Simulation summary

Compound; Case; Theory; Remark; Result
interstitial N at the metastable form of the coincidence interface of Al-terminated θ-CuAl2(001) with N-terminated WC-type TaN(0001); one solute per 1.08 nm² of interface, lattice-matched at 3:15 surface cells with a 15° twist, mismatch strain of 0.1% and -3.7% taken up by TaN; DFT (r2SCAN); "not checked against measurements; an idealized interface, with no sites tried inside the TaN; the clean interface may be only metastable; a lower structure may exist"; segregation energy for the energetically preferred site, interstitial solute in bulk CuAl2 as reference (negative = stable segregation) -0.23 eV
interstitial C at the (101)[010] symmetric tilt grain boundary in θ-CuAl2; most stable interstitial site, one solute atom per 0.92 nm²; DFT (r2SCAN); "not checked against measurements; a lower structure of the clean boundary exists"; energy of the segregated solute minus that of the solute at an interstitial site in bulk CuAl2 -0.64 eV
interstitial O at the coincidence interface of Al-terminated θ-CuAl2(001) with Ti(0001); one solute atom per 1.08 nm², matched at 3:15 surface cells, rotated by 15°, Ti strained by 0.1% and -3.6%; DFT (PBEsol); "not checked against measurements; an idealized interface, with no sites tried inside the Ti; the partner has distorted; the interface was relaxed in a higher electronic state"; segregation energy for the energetically preferred site, interstitial solute in bulk CuAl2 as reference (negative = stable segregation) -1.37 eV
interstitial N at the coincidence interface of Al-terminated θ-CuAl2(001) with O-terminated α-quartz SiO2(0001); one solute atom per 1.08 nm², matched at 3:5 surface cells, rotated by 15°, SiO2 strained by 3.5% and -0.4%; DFT (PBEsol); "not checked against measurements; an idealized interface, with no sites tried inside the SiO2; the partner has distorted"; segregation energy for the energetically preferred site, interstitial solute in bulk CuAl2 as reference (negative = stable segregation) -0.50 eV